First-principles data

At the r²SCAN-D4/SMD//B3LYP-D4 level, the aqueous scission of the silicon–oxygen bond in Si(OH)F2-OSiH3 (a molecular model for SiO2) by H3PO4 in the presence of H3O⁺ (associative route in 1 M pre-associated etchant with 3 extra explicit solvent waters) (remark: this method missed its lab check) shows a Gibbs energy of the reactant complex relative to the separated reactants (25 °C) of 15.1 kJ/mol, a Gibbs energy of the first transition state relative to the separated reactants (Si-O forms, 25 °C) of 34.1 kJ/mol, a Gibbs energy of the first intermediate relative to the separated reactants (adduct, 25 °C) of 23.3 kJ/mol, a Gibbs energy of the second transition state relative to the separated reactants (H transfer, 25 °C) of 49.3 kJ/mol, a Gibbs energy of the second intermediate relative to the separated reactants (adduct, 25 °C) of 48.5 kJ/mol and a Gibbs energy of the third transition state relative to the separated reactants (Si-O breaks, 25 °C) of 53.4 kJ/mol.
According to optB88-vdW//r²SCAN+rVV10, the reaction Ru(chd)(CO)3 → Ru(chd)(CO)2* + CO* (Ru(chd)(CO)3 = tricarbonyl(1,3-cyclohexadiene)ruthenium) at a full inhibitor layer of butanal (bound by butanal → C4H7O* + ½ H2; 3.8 per nm²), less one molecule per cell, on bare Ru(0001) slab (simulation cell cross-section 1.57 nm²) (remark: not checked against measurements; the inhibitors move aside, over an unknown barrier) has a reaction energy (from the separated reactants to the adsorbed products) of -2.75 eV.
According to PBEsol on HSE06 geometries, a Zr interstitial defect in Si (charge +1, spin 3/2, about Td symmetry, nucleus: Zr with 10 Si at 2.52 to 2.81 Å, part of the defect and with the most spin) (remark: hardly checked against measurements for such a metal; much of the isotropic part may be the PAW potential's error; the isotropic part is numerically unsure by about 3 MHz; the orbital term is left out, and may be large; the isotropic part lacks core polarization) has an isotropic ⁹¹Zr hyperfine coupling a of 14.2 MHz.
At the r²SCAN level, an Os substitutional on Si in 4H-SiC (No. 186) (cubic-like Si lattice site (k), N↑ − N↓ = 1 at charge +1 and 0 at charge 0 (moments in μB), local-minimum but not lowest-energy structure at charge 0) (remark: such values missed their lab check) shows a relaxation energy (charge +1, from the geometry of charge 0) of 0.23 eV, a Huang Rhys factor (charge +1, from the geometry of charge 0) of 2.8, an effective phonon energy (charge +1, along the +1/0 configuration coordinate) of 66 meV, a relaxation energy (charge 0, from the geometry of charge +1) of 0.23 eV, a Huang Rhys factor (charge 0, from the geometry of charge +1) of 2.8 and an effective phonon energy (charge 0, along the +1/0 configuration coordinate) of 66 meV.
According to GGA-PBEsol, vacancies created by randomly removing Si atoms in PtSi (No. 62) (concentration 6% on the silicon sublattice, 3.0 per 100 sites overall) (remark: the perfect host distorts too) has a density of 12.6 g/cm³ and a volume change from the perfect crystal with as many sites (uncertain by 0.5 points or more) of -2.0 %.
According to ωB97M-V/SMD//B3LYP-D4 with 12 explicit outer waters, the aqueous-phase association [SiF2(OH)2(H2O)] + HF ⇌ [SiF3(OH)(H2O)2] (remark: not checked against measurements, and ωB97M-V/SMD's mean absolute error on binding constants is 1.8 log units) has a log10 of the equilibrium constant at 25 °C of 4.1 and a standard Gibbs energy of reaction at 25 °C of -23.3 kJ/mol.
According to r²SCAN+rVV10//rev-vdW-DF2, IrF3 adsorbed on the Ir(211) surface (remark: the same calculation in rev-vdW-DF2 missed its lab check; some starts fell apart, so it may be short-lived) has an adsorption energy (negative if bound) of -4.89 eV and a formation energy (against Ir(s), HF(g) and H2(g)) of 0.60 eV.
At the RPBE//rev-vdW-DF2 level, A15 V3Al (remark: has imaginary modes) shows a harmonic enthalpy of formation at 298 K of -0.137 eV/atom.
At the HSE06-D3(BJ)//r²SCAN+rVV10 level, the reaction SiH3CH3(g) → SiH2CH3* + H* (dissociative adsorption; SiH2CH3 goes to the Ga atom and H to the Ge atom) at the two atoms of one dimer (bare Ge and bare Ga) on clean (001) surface of germanium with 2×1 periodicity (periodic surface cell, 2.56 nm²) (remark: not checked against measurements; one fragment hasn't reached its own site; other bonds change too) shows a reaction energy (from the separated reactants to the product) of -0.14 eV.
According to optB88-vdW//rev-vdW-DF2, Rh(acac)(cod) adsorbed on Rh(211) (acac: acetylacetonate, cod: 1,5-cyclooctadiene) (remark: the same calculation in rev-vdW-DF2 missed its lab check) has an adsorption energy (negative if bound) of -3.02 eV and a formation energy (against Rh(s), CH4(g), H2O(g) and H2(g)) of 10.32 eV.
At the r²SCAN+rVV10 level, Zn and Hf co-doped wurtzite GaN (16.7% and 16.7% of cation sites, respectively) ((0001) film, -2% biaxial strain, one Ga32Zn8Hf8N48 SQS) (remark: not checked against measurements) shows an electromechanical coupling kt² of 2.6 %.
At the one-shot HSE06 on r²SCAN+rVV10 orbitals and geometries level, a freestanding ZrO2 membrane with (111) faces and 5 cation layers, derived from the polar oIII polymorph (Pca2_1) (polar c axis, -1.5% in-plane biaxial strain, unpassivated) (remark: not checked against measurements; the k-mesh can miss a band edge) shows an ionisation energy (polarization's positive face) of 6.11 eV, an ionisation energy (polarization's negative face) of 8.07 eV, an electron affinity (polarization's positive face) of 2.11 eV, an electron affinity (polarization's negative face) of 4.07 eV and a theoretical band gap (counting any surface states) of 4.00 eV.
At the PBE0-D3(BJ)/SMD//B3LYP-D4 with 12 explicit outer waters level, the aqueous equilibrium [Co(HO2)(H2O)5]⁺ ⇌ [Co(HO2)(OH)(H2O)4] + H⁺ (ligand, in any protonation state: peroxide) (remark: the same calculation in ωB97M-V/SMD missed its lab check; the method's mean absolute error on like measurements is 2.2 log units) shows a pKa at 25 °C of 8.1.
At the HSE06 on r²SCAN geometries level, an O atom (bonded to 4 In; 2.22 Å from the defect) at an O vacancy (charge 0; the missing O was bonded to 4 In; nearest metals In at 1.7 Å, In at 1.9 Å, In at 2.4 Å, In at 2.7 Å and In at 3.5 Å) in amorphous indium gallium zinc oxide with an atomic ratio of In:Ga:Zn = 4:1:1 (remark: such values missed their lab check; a learned potential made the glass; the sign means little, as η is near 1) shows a quadrupole coupling C_Q of ¹⁷O of -1.79 MHz.
According to r²SCAN+rVV10, a single Re atom on freestanding monolayer h-BN with a single B vacancy whose 3 rim atoms are exchanged for O (remark: this method missed its lab check; a second code binds it more weakly) has a binding energy (at its deepest site, against the free atom, positive if bound) of 0.55 eV.
At the HSE06 + Boltzmann transport with a constant relaxation time level, Mg2Ir5GeB2 (No. 127) (relaxed using the r2SCAN functional) (remark: the same calculation in r2SCAN missed its lab check on Hall coefficients for a constant mean free path; a component's sign depends on the scattering that is assumed; so anisotropic that a polycrystal's value can lie far from the mean) shows an ordinary weak-field Hall coefficient at 295 K (negative if electron-like) (field along a) of 3.15 ×10⁻¹⁰ m³/C, an ordinary weak-field Hall coefficient at 295 K (negative if electron-like) (field along c) of 9.31 ×10⁻¹⁰ m³/C and an ordinary weak-field Hall coefficient at 295 K (negative if electron-like) (averaged over directions) of 5.20 ×10⁻¹⁰ m³/C.